crystal  space group  system  theory  ΔEf [eV atom⁻¹]
Zr2Co2Pb  P4/mbm  no spin  r2SCAN meta-GGA  -0.17